Computed values

rev-vdW-DF2//r2SCAN+rVV10 gives the etch step (*NH)2(*O)Si(OH) + HF(g) + HF(g) → (*NH)2SiF(OH) + *OH + HF(g) (HF breaking the Si-O back bond, with a second HF as the proton's relay) on amorphous Si2N2O with 1.7 NH2, 3.4 OH and 3.4 NH per nm² (at the Si that starts bonded to O at 1.62, O at 1.66, N at 1.70 and N at 1.73 Å, whose 1.66 Å bond breaks, 1.18 nm² cell) (remark: not checked against measurements; one patch of a glass that a learned potential made; one site of one small amorphous model; the surface is metastable, as it has a lower form) a co-adsorption energy of both molecules before reaction (negative if bound) of -1.70 eV and a reaction energy (from the separated reactants to the separated products, at the best site found) of -0.81 eV.
r2SCAN+rVV10 predicts that the etch step (*N)2SiF2 + HF(g) + H2O(g) → (*N)SiF3 + *NH + H2O(g) (HF breaking the Si-N back bond, with H2O as the proton's relay; once the site has reacted with 1 HF; the site also has a dative bond to *NH2) on (0001) surface of β-Si3N4 with 6.0 NH2 nm⁻² and 6.0 NH nm⁻² (surface unit cell of 1.50 nm²) (remark: not checked against measurements; a proton is already shared or passed in the adsorbed state) has a co-adsorption energy of both molecules before reaction (negative if bound) of -1.44 eV.
RPBE//r2SCAN+rVV10 predicts that the etch step *GaCl + *N + HF(g) + H2O(g) → *GaCl-F + *N-H + H2O(g), where F is shared with Ga and Ga (HF splitting its H-F bond over GaCl and N, with H2O as the proton's relay) on GaN(0001), with three Cl for every four top Ga atoms (at a site where one N atom starts bonded to Ga at 1.93, Ga at 1.94, Ga at 1.95, Ga at 1.98 Å, 1.05 nm² cell) (remark: not checked against measurements; other bonds change too; the polar slab has an unscreened field) has a co-adsorption energy of both molecules before reaction (negative if bound) of 0.19 eV.
RPBE//r2SCAN+rVV10 predicts that the etch step *Hf + *OH + HF(g) + NH3(g) → *Hf-F + H2O(g) + NH3(g) (HF turning OH into H2O, with NH3 as the proton's relay) on hydroxylated m-HfO2(001) (7.6 bridging OH nm⁻²) (surface unit cell of 1.06 nm²) (remark: not checked against measurements) has a co-adsorption energy of both molecules before reaction (negative if bound) of -0.74 eV, a reaction energy (from the separated reactants to the separated products) of -0.01 eV and a reaction energy (from the separated reactants to the separated products, at the best site found) of -0.57 eV.
RPBE//r2SCAN+rVV10 gives the etch step (*O)2SiF2 + HF(g) + NH3(g) → (*O)SiF3 + *OH + NH3(g) (HF breaking the Si-O back bond, with NH3 as the proton's relay; once the site has reacted with 1 HF) on amorphous SiO2 surface bearing 4.1 OH per square nanometre (bonded neighbors of one Si in the initial state: F (1.57 Å), F (1.58 Å), O (1.59 Å), O (1.61 Å), lateral cell area 1.45 nm²) (remark: not checked against measurements; a proton is already shared or passed in the adsorbed state; one patch of a glass that a learned potential made; one site of one small amorphous model; the surface is metastable, as it has a lower form) a co-adsorption energy of both molecules before reaction (negative if bound) of -1.10 eV.
HSE06-D3(BJ)//r2SCAN+rVV10 with a ωB97M-V cluster correction gives the etch step (*Ge)2(*GeBr)GeBr + H2O(g) + H2O(g) → (*Ge)2(*GeBr)Ge(OH) + HBr(g) + H2O(g) (H2O replacing Br, with a second H2O as the proton's relay) on Br-terminated Ge(100)-(2×1) (one Br per dimer atom) (1.28 nm² supercell) (remark: not checked against measurements) a co-adsorption energy of both molecules before reaction (negative if bound) of -0.90 eV, a reaction energy (from the separated reactants to the separated products) of 0.79 eV, a reaction energy (from the separated reactants to the adsorbed products, before desorption) of 0.18 eV and a desorption energy of both gaseous products of 0.61 eV.